First-principles data

Within LAK, a sheet of InSbSTe<sub>2</sub> is found to have a theoretical band gap E<sub>g</sub> of 0.51 eV.
Within DFT-PBE, Mo<sub>2</sub>W<sub>2</sub>Nb [Fmm2] (biaxial ε<sub>∥</sub> = +0.75%, (001) plane) is found to have a mean atomic volume of 16.5 Å³/atom.